Computed values

Crystal & Case & Theory & Remark & Result \\
\hline
hydroxylated α-Al2O3(0001), with 15.3 bridging OH per nm² & reaction O-H* + Ru(EtCp)2 → O-Ru(EtCp)* + EtCpH (first ligand exchange), 1.37 nm² cell & HSE06-D3(BJ)//r2SCAN+rVV10 & r2SCAN+rVV10 missed its lab check on barriers & ΔE‡ (from the adsorbed state) 3.91 eV; apparent activation energy (TS relative to the separated reactants) 2.74 eV; activation energy of the reverse reaction starting from the adsorbed products 0.58 eV \\
unmodified iridium (111) & ordered monolayer of the thiol C12H26S (R-SH → RS* + ½ H2, R = dodecyl) & BEEF-vdW on rev-vdW-DF2 geometries & this kind of calculation missed its lab check & coverage Γ of lowest E per molecule (tested at 3.93, 4.49 and 5.24) 5.24 molecules/nm² \\
the gas-phase ion-pair formation e⁻ + MoBr2(CO)4 → MoBr(CO)4⁺ + Br⁻ + e⁻ & - & PBE0-D3(BJ)//ωB97X-D3(BJ) & not checked against measurements; a ground state's spin is unsure & thermochemical threshold at 0 K 7.24 eV \\
amorphous Ta$_{2}$O$_{5}$ with 4.7 OH per 100 Å² of surface & reaction [C4H9O3P]H* + Hf(NMe2)4 → [C4H9O3P]Hf(NMe2)3* + HNMe2 (Hf(NMe2)4 = tetrakis(dimethylamido)hafnium) at a full inhibitor layer of butylphosphonic acid (bound by BuPO3H2 + OH* → PC4H10O3* + H2O; 4.7 per nm²), less one molecule per cell,, 10 Pa gas pressure, 1.27 nm² cell & transition-state theory on rev-vdW-DF2//r2SCAN+rVV10 & not checked against measurements; one patch of a glass that a learned potential made; the reference layer relaxed to a lower form; the slab has a lower form; with estimated vibrations & log10(r$_{net}$ / s⁻¹) per site at 150 °C, competing reactions neglected 3.4; log10(r$_{net}$ / s⁻¹) per site at 250 °C, competing reactions neglected 2.0; log10(r$_{net}$ / s⁻¹) per site at 350 °C, competing reactions neglected 0.9 \\
Mo adatom on a free-standing 1H-WS$_{2}$ monolayer with two neighbouring V_S2 column vacancies, top and bottom S missing in each & - & HSE06+rVV10 on r2SCAN+rVV10 geometries & the same calculation in r2SCAN+rVV10 missed its lab check & adsorption energy at the most stable site, relative to the isolated atom (positive = bound) 4.12 eV; saddle-point energy for permeation relative to the free atom -2.02 eV; energy change from an adatom on the pristine sheet to the most stable site -3.33 eV; energy relative to an adatom on the pristine sheet at the transition state for passing through -1.23 eV \\
gaseous WF3Cl & name: chlorotrifluorotungsten & B2GP-PLYP-D3(BJ)//ωB97X-D3(BJ) & not checked against measurements; a ground state's spin is unsure & vertical ionization energy 9.33 eV; adiabatic IE 8.49 eV; vertical electron affinity 1.70 eV; adiabatic electron affinity EA_ad 2.32 eV \\
splitting of chemisorbed CHCC into adsorbed CCC and a hydrogen adatom on Al-terminated Al$_{3}$Ta(110) & - & harmonic transition-state theory on RPBE//rev-vdW-DF2 & - & log10 k$_{fwd}$ (s⁻¹) at 200 °C -5.6; log10 k$_{fwd}$ (s⁻¹) at 300 °C -2.2; log10 k$_{fwd}$ (s⁻¹) at 400 °C 0.1; log10 of the reverse rate constant in s⁻¹ at 300 °C, per site at unit coverages 1.8 \\
decomposition of chemisorbed or physisorbed CH$_{3}$CHCH to surface-bound CH$_{2}$CHCH and H on N/Ti-terminated TiN(100) & - & optB88-vdW//rev-vdW-DF2 & not checked against measurements & reaction energy relative to isolated adsorbed species, without coadsorbate interactions 0.97 eV \\
isolated system of one neutral scandium atom and one neutral iron atom & lowest electronic state found, relative to the separated-atom limit & scalar-relativistic LDA & not checked against measurements & interatomic potential at 1.1 Å 25.16 eV; interatomic potential at 1.2 Å 11.33 eV; interatomic potential at 1.3 Å 3.202 eV; interatomic potential at 1.4 Å -1.237 eV; interatomic potential at 1.5 Å -3.390 eV; interatomic potential at 1.6 Å -4.189 eV \\
clean (10$\bar{1}$0) surface of AlN & C atom (bonded to 3 H and Si; C-Si 1.85 Å) of intact adsorbed SiMe2(NMe2)2, adsorbed at a surface density of 1.08 × 10¹⁴ per cm² & r2SCAN ΔSCF on r2SCAN+rVV10 geometries & not checked against measurements; at best metastable, as a reacted form is lower & C 1s BE shift referenced to C attached to 3 H and one Si in BDMADMS vapor 0.40 eV; C 1s core-level shift in the initial-state approximation, referenced to C bonded to 3 H and Si in gaseous Me2Si(NMe2)2 1.59 eV; C 1s ΔE$_{B}$, final-state part (ref. C bonded to 3 H and 1 Si in SiMe2(NMe2)2 gas) -1.19 eV \\
hydroxylated monoclinic HfO$_{2}$($\bar{1}$11) surface (2.3 terminal OH/nm², 2.3 bridging OH/nm²) & Mo atom (in C5MoO5; bonded to 5 C, and to O of the surface) of the adsorbed product of the step Mo(CO)6 → Mo(CO)5* + CO, adsorbed at a surface density of 0.76 × 10¹⁴ per cm² & r2SCAN ΔSCF on r2SCAN+rVV10 geometries & not checked against measurements; the product may have lower forms; less sure for a transition metal in a compound & core-level Mo 3d5/2 binding-energy shift (relative to Mo bonded to 6 C in gaseous hexacarbonylmolybdenum) -1.29 eV; initial-state part of the Mo 3d5/2 shift (relative to Mo bonded to 6 C in gaseous hexacarbonylmolybdenum) -0.27 eV; final-state (screening) part of the Mo 3d5/2 shift (relative to Mo bonded to 6 C in gaseous hexacarbonylmolybdenum) -1.02 eV \\
glassy HfSiO$_{4}$ & reaction Hf-O + H2 → Hf-H + H-O of one molecule with one Hf-O bond, one bond chosen for a low-lying TS, d(Hf–O) = 2.1 Å, ∠Hf–O–Hf = 97° and 108° from this bond, 5 O on the attacked Hf, 3 Hf on the leaving O & r2SCAN on r2SCAN+rVV10 geometries & barely checked against measurements; a learned potential made the glass; probably about 0.2 eV too low, to judge by coupled cluster on molecules; the search is unsure in glasses with a metal; the attacked bond doesn't fully break & barrier height ΔE‡ relative to the infinitely separated molecule and glass 1.06 eV; activation energy relative to the molecule's lowest-energy state next to the bond 1.01 eV \\
AlHCl(ads) → AlCl(ads) + H(ads) on the Rh(111) surface & - & r2SCAN+rVV10//rev-vdW-DF2 & the same calculation in rev-vdW-DF2 missed its lab check; a bond is so stretched that an adsorbate may be little more than its pieces; the slab's lower magnetic state isn't used & barrier height from the adsorbed reactant to the transition state 0.03 eV \\
the gas-phase dissociative ionization e⁻ + ZnMe(CF3) → Zn(CF3) + CH3⁺ + 2 e⁻ & - & B2GP-PLYP-D3(BJ)//ωB97X-D3(BJ) & not checked against measurements & thermochemical threshold at 0 K 12.87 eV \\
Ti(C$_{2}$H$_{4}$)Br$_{3}$ adspecies on the Al termination of Al$_{3}$Ti(110) & - & rev-vdW-DF2 & - & shortest Ti-Al distance (adsorbate Ti, surface Al) 2.73 Å; minimum Ti-Ti bond length between adsorbate and surface 2.77 Å; shortest Br-Al distance (adsorbate Br, surface Al) 2.50 Å; shortest C-Al distance (adsorbate C, surface Al) 2.05 Å; r$_{max}$(Ti–Br), adsorbate-internal bonds 2.67 Å; intramolecular Ti–C bond length of the adsorbed species 2.37 Å \\
V_O defect in amorphous In-Ga oxide, In/Ga = 1/2 & simulation cell of 180 atoms, sample ID 5 & HSE06 & a learned potential made the glass; not checked against measurements; the RPA puts such levels lower in energy & E$_{CBM}$ − ε(+2/0), each charge state in its own ground-state site -0.17 eV \\